compound	space group	method	remark	result	measured
rhombohedral K2TcB2O6	R-3m	DFT (r2SCAN)	-	theoretical Eg^dir 1.72 eV	-
trigonal TiMnN2	P3m1	hybrid DFT (HSE06)	-	theoretical Eg^dir 1.85 eV	-
maricite-type VMnAgO4	-	r2SCAN+U	-	theoretical Eg^dir 2.37 eV	-
GeWTe3	C2/m	r2SCAN+rVV10	-	theoretical Eg^dir 0.73 eV	-
tetragonal Be3BO4	P-42m	hybrid DFT (HSE06)	-	theoretical Eg^dir 6.15 eV; crystal density 2.66 g cm⁻³; E_hull (compound itself excluded from the hull) 142 meV per atom	-
orthorhombic ZrLa2O5	Pnma	DFT (r2SCAN)	-	theoretical Eg^dir 4.65 eV	-
tetragonal CdGeN2 (cadmium germanium nitride)	I-42d	hybrid DFT (HSE06)	-	theoretical Eg^dir 2.07 eV	-
Al2MoO6	P21/c	r2SCAN+rVV10	-	theoretical Eg^dir 1.86 eV	-
triclinic SnHfCoO6	P-1	r2SCAN+U+rVV10	-	theoretical Eg^dir 1.69 eV	-
monoclinic FeYSiO5	C2/c	hybrid DFT (HSE06)	-	theoretical Eg^dir 3.41 eV; theoretical fundamental gap including spin–orbit effects 3.40 eV	-
LiAlH4	Pnc2	r2SCANh	-	theoretical Eg^dir 5.50 eV; crystal density 1.26 g cm⁻³; E_hull (compound itself excluded from the hull) 6 meV per atom	LiAlH4 (P21/c): density 0.917 g/cm³ (relative density)
monoclinic YNbO4 (yttrium orthoniobate)	P2/c	hybrid DFT (HSE06)	-	theoretical Eg^dir 5.32 eV	YNbO4 (C2/c): optical gap 4.3 eV (luminescence excitation spectrum)
GeF4	I-43m	hybrid DFT (HSE06)	-	theoretical Eg^dir 8.37 eV	-
monoclinic Fe2Mg2Se5	C2/m	DFT (r2SCAN)	-	theoretical Eg^dir 0.11 eV	-
rhombohedral Tc2NdKO6	R32	hybrid DFT (HSE06)	4f levels left out	theoretical Eg^dir 2.74 eV	-
orthorhombic ScPtTmO5	Pbam	DFT (r2SCAN)	4f levels left out	theoretical Eg^dir 2.52 eV	-